DFT results

luzonite Ga0.75Al0.25As | r2SCAN's harmonic phonons, and in part a learned potential's expansion of a structure that it relaxed and DFT didn't | zero-point renormalization of the band gap (r2SCAN phonons): -73 meV | vibrational correction to the static bandgap at 300 K from r2SCAN lattice dynamics: -153 meV | band gap temperature coefficient near 300 K (r2SCAN phonons): -0.405 meV/K
ilmenite-type MgSnO3 [R-3] | r2SCAN's harmonic phonons, and in part a learned potential's expansion of a structure that it relaxed and DFT didn't | zero-point renormalization of the band gap (r2SCAN phonons): -544 meV | vibrational correction to the static bandgap at 300 K from r2SCAN lattice dynamics: -661 meV | band gap temperature coefficient near 300 K (r2SCAN phonons): -0.814 meV/K
defect chalcopyrite ZnGa2Se4 [I-4] | r2SCAN's harmonic phonons, and in part a learned potential's expansion of a structure that it relaxed and DFT didn't | zero-point renormalization of the band gap (r2SCAN phonons): -88 meV | vibrational correction to the static bandgap at 300 K from r2SCAN lattice dynamics: -230 meV | band gap temperature coefficient near 300 K (r2SCAN phonons): -0.642 meV/K
CaCrO4 [I4_1/amd] | r2SCAN's harmonic phonons, and in part a learned potential's expansion of a structure that it relaxed and DFT didn't | zero-point renormalization of the band gap (r2SCAN phonons): -494 meV | vibrational correction to the static bandgap at 300 K from r2SCAN lattice dynamics: -617 meV | band gap temperature coefficient near 300 K (r2SCAN phonons): -0.736 meV/K